Simulation summary

HSE06 predicts that Ge on In's site next to Mg on In's site in bixbyite In2O3 (Ia-3) (charge +1, spin 1/2, on the In site with 6 O at a mean 2.18 Å and the In site with 6 O at a mean 2.19 Å, about C1 symmetry, nucleus: In with 6 O at 2.16 to 2.32 Å, 2.32 Å from the atom with the most spin) (remark: a lower, rearranged state exists; the isotropic part lacks core polarization) has a principal ¹¹⁵In hyperfine value (smallest in size) of -52.7 MHz, a principal ¹¹⁵In hyperfine value (middle in size) of -54.1 MHz and a principal ¹¹⁵In hyperfine value (largest in size) of -59.7 MHz.